| formula | case | method | remark | result |
|---|---|---|---|---|
| N_O + H near the a-Al2O3/bixbyite-In2O3(001) interface | 2.5 Å into the bixbyite In2O3 from interface 1 | DFT-HSE06 | one site in one model; the passivant doesn't stay bonded at the defect; its depth differs with its charge | M_tot (spin) for charge state +6 0.00 μ_B |
| O_N at a two-Si-backed N dangling-bond site near the Si2N2O/Si(001) interface | 0.4 Å into the amorphous Si2N2O from interface 1 | DFT-HSE06 | one site in one model | M_tot (spin) for charge state +1 1 μ_B; nearest-neighbor distance of the O atom, to Si, charge state +1 1.645 angstrom; IAO atomic charge of O for the defect in charge state +1 -0.89 e; largest local magnetic moment by Hirshfeld analysis, on Si, charge state +1 0.22 μ_B |